DFT results

Calculations on FeCoPd$_{2}$Mn$_{2}$Ni$_{2}$ (space group P2/m) with r2SCAN meta-GGA (remark: doubtful: it includes the strain energy of another functional's geometry) yield an enthalpy of formation of 0.06 eV/atom. Calculations on a (001) slab of CoCu$_{3}$Sn$_{6}$ (space group P2$_{1}$/c) (4.6 Å thick) with r2SCAN+rVV10 yield an E$_{vac}$ − E$_{F}$ of 4.44 eV. With HSE06 hybrid DFT, we obtain for K replacing La in La$_{3}$TiBi$_{5}$ (space group P6$_{3}$/mcm) (on 1 of 12 sublattice sites) an energy of substitution of 2.23 eV. With r2SCAN meta-GGA, we obtain for a substitutional Ga dopant (site 6 of 9) in elemental silicon (space group P2$_{1}$/m) (on 1 of 36 sublattice sites) an energy of substitution of 0.78 eV. With DFT-LDA, we obtain for a (100) slab of CaMnFeGe$_{2}$ (space group I-4m2) (3.9 Å thick) an electronic density of states near the Fermi level (within about 0.2 eV) of 0.622 states/eV per atom, a DOS spin polarization near E$_{F}$ of 13.45 % and a maximum local spin moment of 3.490 Bohr magnetons. Calculations on the (100) surface of InAlS2 (space group C2) (10.0 Å film) with HSE06 hybrid DFT yield a computed minimum direct energy gap of 1.948 eV. Calculations on a neutral vacant O site in RbO$_{8}$ (space group P4/mmm) (supercell size: 36 atoms, chemical potential limit: O-rich) with rVV10 yield a defect formation energy of 1.68 eV. Calculations on In replacing Zn in Zr$_{3}$Zn$_{4}$Se (space group I4/mcm) (on 1 of 16 sublattice sites) with DFT-LDA yield an electronic density of states near the Fermi level (within about 0.4 eV) of 0.498 states/eV per atom. Calculations on the (10-10) facet of beta2-Na2ThF6 (film thickness 5.2 Å) with PET-MAD-S 1.6+D3(BJ) (machine-learned potential) yield a surface energy σ of 0.53 J/m2. With r2SCAN+rVV10, we obtain for a neutral Y-on-Fe antisite defect in Y$_{3}$Fe$_{4}$Si$_{4}$ (space group I-43m) (33-atom supercell) an electronic density of states near the Fermi level (within about 0.4 eV) of 0.605 states/eV per atom. Calculations on scheelite-type uranous silicate with PBEsol+SOC yield a magnetic moment of 0.28 μB per atom. With rev-vdW-DF2, we obtain for PtPd$_{3}$Bi$_{8}$ (space group R-3) an electronic density of states near the Fermi level (within about 0.4 eV) of 0.440 states/eV per atom.